Calculated properties

Formula; Space group; System; Theory; Remark; Result
cubic diindium trioxide; -; W_{In}, q = +3, 6-fold coordinated In site, host In–O bond lengths 2.13–2.23 Å; r2SCAN meta-GGA; such values missed their lab check; "initial-state O 1s binding-energy shift from the perfect crystal (mean over 4 atoms 1.9 Å from the defect's centre) 2.11 eV; initial-state O 1s binding-energy shift from the perfect crystal (mean over 2 atoms 2.1 Å from the defect's centre) 1.54 eV; initial-state O 1s binding-energy shift from the perfect crystal (mean over 2 atoms 3.8 Å from the defect's centre) 1.12 eV"
m-hafnium(IV) oxide; -; N_{O}, q = -1, 4-fold coordinated O site, host O–Hf bond lengths 2.14–2.25 Å; r2SCAN meta-GGA; such values missed their lab check; "initial-state O 1s binding-energy shift from the perfect crystal (mean over 2 atoms 3.6 Å from the defect's centre) -0.22 eV; initial-state O 1s binding-energy shift from the perfect crystal (one atom 4.0 Å from the defect's centre) -0.30 eV; initial-state O 1s binding-energy shift from the perfect crystal (one atom 4.3 Å from the defect's centre) -0.34 eV"
quartz (silicon(IV) oxide); P3₂21; (F_{O}–Sn_{Si}) defect complex, net charge +1 e; r2SCAN meta-GGA; such values missed their lab check; "initial-state O 1s binding-energy shift from the perfect crystal (one atom 4.2 Å from the defect's centre) 0.55 eV; initial-state Si 2p binding-energy shift from the perfect crystal (one atom 4.5 Å from the defect's centre) 1.55 eV; initial-state Si 2p binding-energy shift from the perfect crystal (one atom 4.6 Å from the defect's centre) 1.46 eV; initial-state O 1s binding-energy shift from the perfect crystal (one atom 5.9 Å from the defect's centre) 1.20 eV"
ordered Hf₀.₅Zr₀.₅O₂; Pc; N_{O}, polar orthorhombic, layer-by-layer Hf/Zr ordering on (001), defect charge -1, O site (nearest neighbors: 2 Hf at 2.12–2.24 Å, 2 Zr at 2.15–2.26 Å); r2SCAN meta-GGA; such values missed their lab check; "initial-state O 1s binding-energy shift from the perfect crystal (mean over 2 atoms 2.6 Å from the defect's centre, the lower in value of 2 sorts there) -0.20 eV; initial-state O 1s binding-energy shift from the perfect crystal (one atom 2.6 Å from the defect's centre, the higher in value of 2 sorts there) -0.16 eV; initial-state O 1s binding-energy shift from the perfect crystal (mean over 2 atoms 2.7 Å from the defect's centre) -0.17 eV; initial-state O 1s binding-energy shift from the perfect crystal (one atom 2.8 Å from the defect's centre) -0.19 eV; initial-state O 1s binding-energy shift from the perfect crystal (one atom 2.9 Å from the defect's centre) -0.20 eV; initial-state O 1s binding-energy shift from the perfect crystal (one atom 3.2 Å from the defect's centre) -0.16 eV"
alpha-aluminum(III) oxide; -; (F_{O}–Hᵢ) defect complex, net charge -2 e; r2SCAN meta-GGA; such values missed their lab check; "initial-state O 1s binding-energy shift from the perfect crystal (one atom 3.0 Å from the defect's centre) -1.21 eV; initial-state O 1s binding-energy shift from the perfect crystal (one atom 3.1 Å from the defect's centre) -0.70 eV; initial-state O 1s binding-energy shift from the perfect crystal (one atom 3.2 Å from the defect's centre, the lower in value of 2 sorts there) -1.43 eV; initial-state O 1s binding-energy shift from the perfect crystal (one atom 3.2 Å from the defect's centre, the higher in value of 2 sorts there) -0.81 eV; initial-state O 1s binding-energy shift from the perfect crystal (one atom 3.5 Å from the defect's centre) -0.67 eV; initial-state O 1s binding-energy shift from the perfect crystal (one atom 3.8 Å from the defect's centre) -1.52 eV"
β-gallium sesquioxide; -; (Ge_{Ga}–Oᵢ) defect complex, charge state +1, Ga site with 6 O neighbours at 1.94–2.08 Å and O site with 3 Ga neighbours at 1.84–1.94 Å; r2SCAN meta-GGA; such values missed their lab check; "initial-state O 1s binding-energy shift from the perfect crystal (one atom 2.8 Å from the defect's centre) 0.84 eV; initial-state O 1s binding-energy shift from the perfect crystal (one atom 3.1 Å from the defect's centre, the lower in value of 2 sorts there) 0.07 eV; initial-state O 1s binding-energy shift from the perfect crystal (one atom 3.1 Å from the defect's centre, the higher in value of 2 sorts there) 0.49 eV; initial-state O 1s binding-energy shift from the perfect crystal (one atom 3.2 Å from the defect's centre) 0.47 eV"
InGaZnO4; P2/m; Al on Ga's site next to Mg on Zn's site, Ga and Zn ordered in rows, charge 0; r2SCAN meta-GGA; such values missed their lab check; "initial-state O 1s binding-energy shift from the perfect crystal (one atom 0.9 Å from the defect's centre) -0.55 eV; initial-state O 1s binding-energy shift from the perfect crystal (one atom 2.4 Å from the defect's centre) -0.24 eV; initial-state O 1s binding-energy shift from the perfect crystal (mean over 2 atoms 2.5 Å from the defect's centre) -0.25 eV; initial-state O 1s binding-energy shift from the perfect crystal (one atom 2.6 Å from the defect's centre) -0.24 eV; initial-state O 1s binding-energy shift from the perfect crystal (one atom 2.7 Å from the defect's centre, the lower in value of 2 sorts there) 0.01 eV; initial-state O 1s binding-energy shift from the perfect crystal (one atom 2.7 Å from the defect's centre, the higher in value of 2 sorts there) 0.10 eV"
rutile GeO2; P42/mnm; As on Ge's site next to F on O's site, charge 0; r2SCAN meta-GGA; such values missed their lab check; "initial-state O 1s binding-energy shift from the perfect crystal (one atom 2.1 Å from the defect's centre) -0.49 eV; initial-state Ge 2p binding-energy shift from the perfect crystal (one atom 2.3 Å from the defect's centre) 0.13 eV; initial-state O 1s binding-energy shift from the perfect crystal (mean over 2 atoms 2.3 Å from the defect's centre) -0.28 eV; initial-state O 1s binding-energy shift from the perfect crystal (one atom 2.5 Å from the defect's centre) -0.21 eV; initial-state Ge 2p binding-energy shift from the perfect crystal (one atom 2.6 Å from the defect's centre) 0.31 eV; initial-state O 1s binding-energy shift from the perfect crystal (mean over 2 atoms 2.8 Å from the defect's centre) 0.24 eV"